Task: estimate the HSE06+SOC result for the GaAs/Al₀.₃₇₅Ga₀.₆₂₅As₀.₈₇₅P₀.₁₂₅ interface, pseudomorphic on GaAs(001).
Answer: band offset CBM(Al₀.₃₇₅Ga₀.₆₂₅As₀.₈₇₅P₀.₁₂₅) − CBM(GaAs) 0.342 eV, band offset VBM(GaAs) − VBM(Al₀.₃₇₅Ga₀.₆₂₅As₀.₈₇₅P₀.₁₂₅) 0.258 eV, calculated E_g(GaAs) 1.30 eV and calculated E_g(Al₀.₃₇₅Ga₀.₆₂₅As₀.₈₇₅P₀.₁₂₅) 1.90 eV